DFT results

Σ3 (111)[1-10] symmetric tilt grain boundary of CsCl-structured RuAl with substitutional Mg on Ru sites (number of solute atoms per unit GB area = 1.62 nm⁻²) was studied in DFT-r2SCAN, where its shortest Mg-Al distance equals 2.69 Å, its shortest Mg-Ru distance equals 2.85 Å, its Bader charge of the Mg solute equals 1.59 e and its expansion normal to the boundary, relative to the clean one equals 0.05 Å.
the aqueous cleavage of the Si-Sb bond of SiH2(OH)-SbH2 (a cluster model of antimony-doped silicon) by acid hydrolysis with H3O⁺ (with 3 extra explicit water molecules and 1 M etchant, via an associative route) was studied in PBE0-D3(BJ)/SMD//B3LYP-D4 (remark: this method missed its lab check; probably too high, as the hydronium must stay beside the bond), where its Gibbs energy of the reactant complex relative to the separated reactants (25 °C) equals 25.8 kJ/mol, its Gibbs energy of the first transition state relative to the separated reactants (2 H transfers, 25 °C) equals 100.4 kJ/mol, its Gibbs energy of the first intermediate relative to the separated reactants (with the bond whole, 25 °C) equals 86.1 kJ/mol, its Gibbs energy of the second intermediate relative to the separated reactants (adduct, 25 °C) equals 96.0 kJ/mol, its Gibbs energy of the third transition state relative to the separated reactants (Si-Sb breaks and H transfer, 25 °C) equals 98.9 kJ/mol and its Gibbs energy of the product complex relative to the separated reactants (25 °C) equals -26.4 kJ/mol.